loss of one F ligand from Al(N(CH3)2)F2* to form Al(N(CH3)2)F* and F* on NiAl(100) with Al termination; RPBE//rev-vdW-DF2; forward activation barrier from the adsorbed reactant 0.42 eV; TS energy vs. gas-phase reactant -1.60 eV
SiHCl3* → SiHCl2* + Cl* on the Si-terminated Mo3Si(110) surface with 3.7 N(CH3)2/nm² preadsorbed, cell cross-section 1.35 nm^2; harmonic transition-state theory on optB88-vdW//rev-vdW-DF2 (remark: the same calculation in rev-vdW-DF2 missed its lab check on clean surfaces' barriers; the barrier may be too high, as the path starts above the reactants' lowest state; the search may have missed a lower arrangement of the layer; a lower path may have been missed; DFT didn't follow the whole path); base-10 logarithm of the forward reaction rate constant in s⁻¹ at 200 °C -0.8; base-10 logarithm of the forward reaction rate constant in s⁻¹ at 300 °C 1.3; base-10 logarithm of the forward reaction rate constant in s⁻¹ at 400 °C 2.8; log10(s_r) at 300 °C, with s_r the reactive sticking coefficient without blocking by the layer -10.8
wurtzite AlN in P63mc, Hf on Al's site next to Ti on Al's site, in its lowest form at each charge; HSE06 (remark: the spin is unsure; not checked against measurements); charge-state transition level (1-/0) referenced to the VBM 5.02 eV; pressure coefficient of the (0/-1) transition level relative to the valence band maximum 14 meV/GPa; pressure coefficient of E_C − ε(0/-1) 30 meV/GPa
bare TiN(100), ordered monolayer of the alkyne C8H6 (R-C≡CH → RCC* + ½ H2, R = phenyl), 3.74 molecules per nm², 1 per cell; rev-vdW-DF2 (remark: not checked against measurements); average reaction energy per adsorbate (uncoated surface and gas as reference, negative = favourable) -0.64 eV; reaction energy per unit area relative to the uncoated surface and gas-phase molecules (negative = favorable) -2.4 eV/nm²; Φ_bare 3.20 eV
zinc telluride, vacancy on the Zn sublattice, q = -2, no scattering by free electrons or holes; PBEsol (partly with r2SCAN force constants) + T-matrix and Boltzmann transport (remark: the same calculation in r2SCAN missed its lab check on dopants that give free carriers; the defect's scattering is probably a little low; a lower structure may have been missed; this charge state may not be the stable one); phononic thermal conductivity at 300 K with 1 × 10¹⁷ defects per cubic centimeter 21.6 W m⁻¹ K⁻¹; phonon thermal conductivity at 300 K and a defect density of 1 × 10¹⁸ cm⁻³ 21.2 W m⁻¹ K⁻¹; lattice thermal conductivity κ_l (300 K, 1e19 defects/cm³) 18.6 W m⁻¹ K⁻¹; lattice heat conductivity for 1 × 10²⁰ defects per cubic centimetre at 300 K 10.1 W m⁻¹ K⁻¹; lattice part of the thermal conductivity at 300 K with 1 × 10²¹ defects per cm³ 3.35 W m⁻¹ K⁻¹
NiSi2 in Fm-3m, fluorite-type structure, in shear on (001) along [100], other stresses relaxed; RPBE (remark: not checked against measurements); critical engineering shear strain at the stress peak 24.5 %
yttrium-doped HfO2 in the polar Pca2_1 phase, Y on 6.25% of cation sites with compensating V_O on 1.56% of O sites, Hf30Y2O63 SQS (one configuration), (001) film strained biaxially by 0%, collective polarization reversal with role reversal of polar and spacer layers; HSE06 on r2SCAN+rVV10 geometries (remark: not checked against measurements); polarization switching barrier 60.6 meV per formula unit
Al(CH3)2Cl adsorbed on the ZrAl3(110) surface, D0₂₃ structure, Al-terminated; detailed balance with unit sticking on optB88-vdW//rev-vdW-DF2 (remark: the same calculation in rev-vdW-DF2 missed its lab check on binding energies; some starts fell apart, so it may be short-lived); desorption rate constant at 200 °C, log10(k/s⁻¹) 3.4; desorption rate constant at 300 °C, log10(k/s⁻¹) 5.8; desorption rate constant at 400 °C, log10(k/s⁻¹) 7.6
elementary step Al(CH3)3* + * → Al(CH3)2* + CH3* on Pt(111); r2SCAN+rVV10//rev-vdW-DF2 (remark: the same calculation in rev-vdW-DF2 missed its lab check; a bond is so stretched that an adsorbate may be little more than its pieces; a reactant or product has no intact minimum; further bonds break past the saddle); forward activation barrier from the adsorbed reactant 0.07 eV
fluorinated (-111) surface of monoclinic ZrO2 with 18.0 F atoms per nm², reaction Zr(acac)2* + F* + Hacac(g) → Zr(acac)3* + HF(g) at a top Zr atom (originally bonded to 6 F; already out on the surface, 6.4 Å from its lattice site), after surface restructuring, in a cell of 1.33 nm²; rev-vdW-DF2//r2SCAN+rVV10 (remark: not checked against measurements; crowded by its periodic images; the surface has many rebuilt forms, and lower ones may exist; the surface is metastable, as it has a lower form); ΔE_rxn for the ligand-uptake step 0.07 eV
elementary step Al(CH3CH(CH2)CH3)F* → CH3CH(CH2)CH3* + AlF* on Ni2Al3(10-11) (Al termination); harmonic transition-state theory on optB88-vdW//rev-vdW-DF2 (remark: the same calculation in rev-vdW-DF2 missed its lab check on barriers); base-10 logarithm of the forward reaction rate constant in s⁻¹ at 200 °C 5.1; base-10 logarithm of the forward reaction rate constant in s⁻¹ at 300 °C 6.4; base-10 logarithm of the forward reaction rate constant in s⁻¹ at 400 °C 7.4; log10 of the backward rate constant in site⁻¹ s⁻¹ at 300 °C and unit coverages 3.1
heavily doped InSb (F-43m) with 1.56% substitution of In by Si ([Si] = 2.3×10²⁰ cm⁻³), neutral impurity under periodic boundary conditions, site-symmetry group -43m, cell constrained to the undoped r2SCAN+rVV10 lattice; r2SCAN (remark: not checked against measurements); mean nearest-neighbour distance of silicon 2.650 Å; displacement Δr of Si relative to the host lattice site 0.00 Å; average distance from the original host atom to its nearest neighbors before substitution 2.824 Å